Calculated properties

Experiment gives ZrO2 (phase not stated) a formation enthalpy of -1090 kJ/mol (298 K). Calculations on ferroelectric orthorhombic zirconia with HSE06 hybrid DFT yield a formation energy of -3.58 eV/atom.